First-principles data

Task: estimate the HSE result for a Si dangling bond (backed by two Si and one O) with added F near the interface of La-doped HfO2/SiO2 on Si(001) (interface 4 (lower Si(001) face in contact with SiO₂), 0.4 Å into the Si) (remark: one site in one model; the site was built around H, so may be tight; a lower structure may be missing; not checked against measurements).
Answer: binding energy (positive = bound) relative to interstitial F located 6.6 Å into the Si, with the Fermi level at the Si valence band maximum 2.72 eV, fluorine binding energy relative to its interstitial position 6.6 Å into the silicon (Fermi energy at the centre of the Si band gap, positive if favourable) 3.54 eV and binding energy with respect to the fluorine interstitial 6.6 Å deep in the silicon (positive when bound) for a Fermi level at the silicon conduction band edge 3.53 eV